DFT results

Crystal & Symmetry & Functional & Result \\
\hline
ZnHf₃N₂ (zinc hafnium nitride) & P6₃/mmc & r²SCAN & density 12.31 g/cm³; energy above competing phases 103 meV/atom; cohesive energy 6.37 eV/atom; states at Fermi level 0.53 per eV per atom \\
FeOsO₄ (iron osmium oxide) & C2/m & r²SCAN & density 8.17 g/cm³; cohesive energy 5.37 eV/atom \\
Sr₂ZnTaO₅F & Pc & r²SCAN & density 6.64 g/cm³; energy above competing phases 62 meV/atom; cohesive energy 5.85 eV/atom \\
Pb₈Fe₂O₁₁ (lead iron oxide) & P4/nnc & r²SCAN & net magnetic moment 0.0 μB per atom \\